{"formula": "Sc8CP3Se3", "sg": "R-3m", "xc": "r²SCAN", "unscreened plasma energy of free electrons [eV]": 2.98, "least unscreened plasma energy over polarisations [eV]": 2.27, "lowest plasmon [eV]": 17.76, "sunlight absorbed by an opaque piece [%]": 62, "daylight through a 10 nm film [%]": 57, "width of hyperbolic range [eV]": 0.00}